DFT results

## La(H2PO2)3·H2O [P-1]
r²SCAN+SOC results
VB spin splitting: 0.00 meV
linear spin-splitting coefficient for holes: 0.00 eV Å
magnitude of the conduction-band spin splitting: 0.00 meV
spin-splitting coefficient α for conduction electrons: 0.00 eV Å

## ClO2RuF6 [P2/c]
r²SCAN+rVV10 results
mean local plus induced spin moment per Ru atom: 3 μB